Simulation summary

[r2SCAN + transition-state theory with a kT/h prefactor] N DB with two Si back bonds near the Si2N2O/(001) Si interface, 4.6 Å into the amorphous Si2N2O from interface 1, total charge 0, reaction: N-H → bare N + H on a nearby anion (remark: one path at one site in one model; not checked against measurements): order of magnitude, log10(k/s⁻¹), of the forward rate with zero-point vibrational energy correction at 125 °C = -20.2, order of magnitude, log10(k/s⁻¹), of the forward rate with zero-point vibrational energy correction at 400 °C = -6.5, log10 k_−1 (k_−1 in s⁻¹, reverse step, ZPE-corrected) at 125 °C = 4.9, log10 k_−1 (k_−1 in s⁻¹, reverse step, ZPE-corrected) at 400 °C = 8.4
[HSE06 + transition-state theory with a kT/h prefactor] vacant O site near the boundary between non-crystalline HfO2 and non-crystalline SiO2, 0.8 Å into the amorphous SiO2 from interface 1, total charge 0, reaction: the O vacancy + H2 → 2 H on its cations (remark: one path at one site in one model; the bonds that change differ from those named; may include a change elsewhere in the stack; not checked against measurements): order of magnitude, log10(k/s⁻¹), of the forward rate with zero-point vibrational energy correction at 125 °C = -22.7, order of magnitude, log10(k/s⁻¹), of the forward rate with zero-point vibrational energy correction at 400 °C = -7.9, log10 k_−1 (k_−1 in s⁻¹, reverse step, ZPE-corrected) at 125 °C = -9.5, log10 k_−1 (k_−1 in s⁻¹, reverse step, ZPE-corrected) at 400 °C = -0.1
[HISS + transition-state theory with a kT/h prefactor] normal near-interfacial Si-Si bond in a nitrided-SiO2-on-Si structure ((001) orientation), 1.2 Å into the Si from interface 1, total charge 0, reaction: Si-Si + H2O → Si-OH + H-Si (remark: one path at one site in one model; not checked against measurements): order of magnitude, log10(k/s⁻¹), of the forward rate with zero-point vibrational energy correction at 125 °C = -14.2, order of magnitude, log10(k/s⁻¹), of the forward rate with zero-point vibrational energy correction at 400 °C = -2.9, log10 k_−1 (k_−1 in s⁻¹, reverse step, ZPE-corrected) at 125 °C = -7.3, log10 k_−1 (k_−1 in s⁻¹, reverse step, ZPE-corrected) at 400 °C = 1.2
[r2SCAN + transition-state theory with a kT/h prefactor] SiO2 on Si0.75Ge0.25(110) strained to Si, Si dangling bond (backed by three Si, a centre of the Pb family) near the interface, 0.9 Å into the Si0.75Ge0.25 from interface 1, total charge 0, reaction: Si• + HF → Si-F + H (remark: one path at one site in one model; the released atom ends up bonded, not free; not checked against measurements): order of magnitude, log10(k/s⁻¹), of the forward rate with zero-point vibrational energy correction at 125 °C = 2.9, order of magnitude, log10(k/s⁻¹), of the forward rate with zero-point vibrational energy correction at 400 °C = 7.2, log10 k_−1 (k_−1 in s⁻¹, reverse step, ZPE-corrected) at 125 °C = -1.1, log10 k_−1 (k_−1 in s⁻¹, reverse step, ZPE-corrected) at 400 °C = 4.8